Simulation summary

Q: What does HSE06 ΔSCF on r²SCAN geometries give for an O–Sc defect pair (O_{i}–Sc_{Si}) in 4H-SiC (4H polytype, charge -1, on the Si site with 4 C at 1.88 to 1.89 Å and the C site with 4 Si at 1.89 Å, atom: C with 1 O at 1.41 Å, 2 Si at 1.79 Å and 1 Sc at 2.16 Å, 1.4 Å from the defect) (remark: such values missed their lab check)?
A: The C 1s binding energy shift with respect to the corresponding site in the pristine bulk is -0.24 eV and the C 1s BE shift referenced to the mean over C sites in the pristine host is -0.21 eV.

Q: What does HSE06 ΔSCF on r²SCAN+rVV10 geometries give for a C atom (in C2H6Ga; bonded to 3 H and Ga; C-Ga 1.95 Å) of the adsorbed product of the step O-H* + GaMe3 → O-GaMe2* + CH4 on hydroxylated bixbyite In2O3(111), with 3.4 bridging OH per nm² (coverage 0.56 per nm²) (remark: not checked against measurements; the product may have lower forms)?
A: The ΔEB(C 1s) relative to gas-phase TMGa (C bound to 3 H and Ga) is -1.87 eV.

Task: estimate the RPBE ΔSCF on r²SCAN+rVV10 geometries result for a C atom (bonded to H and 2 C, and to Ru of the surface; one of 4 alike) of intact adsorbed (benzene)(1,3-cyclohexadiene)ruthenium on bare Ru(0001) (coverage 0.99 per nm²) (remark: not checked against measurements; partly dissociated, with a bond stretched by over 18%).
Answer: core-level C 1s binding-energy shift (relative to C bonded to H, 2 C and Ru in gaseous Ru(C6H6)(chd), a mean over 6 such atoms, after adding the adsorbate-free surface's work function) -1.41 eV

Q: What does PBEsol ΔSCF on r²SCAN+rVV10 geometries give for a C atom (in CH2; bonded to 2 H, and to 3 Ta of the surface) of reacted SiMe3(NMe2) (split into C4H12NSi (on Ta), CH2 (on Ta) and H (on Ta)) on bare θ-TaN(0001), ending in Ta (coverage 1.12 per nm²) (remark: not checked against measurements; the surface is metastable, as it has a lower form; other products may be lower)?
A: The core-level C 1s binding-energy shift (relative to C bonded to 3 H and Si in gaseous SiMe3(NMe2), after adding the adsorbate-free surface's work function) is -1.08 eV.